formula; space group; functional; E_f [eV/atom]; expt.
Cl29 Rb5 Ti24; C2/m; r2SCAN+rVV10; -1.6; -
Mn1 Si1; P4/mmm; DFT (r2SCAN); -0.2; Mn1 Si1 (P213): formation enthalpy = -58.8 kJ/mol (298 K)
N10 Zr9; P63/mmc; DFT-PBEsol; -1.8; -
Li1 Pd1 Zr1; P4/nmm; BEEF-vdW; -0.5; -
Ac1 As1; Fm-3m; r2SCAN+rVV10; -1.8; -
Ge2VO6; P42/mnm; r2SCAN+U; -2.1; -
Ti8C7N; P4332; DFT (r2SCAN); -1.1; -
Ba4 Mn4 O28 P7 Sb1; P1; r2SCAN+U; -2.7; -
Ti6Nb2C7; P4332; DFT (r2SCAN); -0.9; -
ordered Sr2Mg0.5Zn0.5Pt3F18; P-1; r2SCAN0; -2.5; -
O1 Zn1; Immm; DFT (r2SCAN); -1.5; O1 Zn1 (P63mc): formation enthalpy = -348.28 kJ/mol (298.15 K)
HgCrO4; Pnma; DFT (r2SCAN); -1.3; -
TaTe2; C2/c; r2SCAN+D4; -0.4; -
Ba4 Ce3 Hf1 O12; R-3c; hybrid DFT (HSE06); -3.2; -
Cs2 F5 Gd1 H1 Na1; I4mm; DFT (r2SCAN); -3.0; -
Ca2 Hg1 O4; R-3m; DFT (r2SCAN); -2.0; -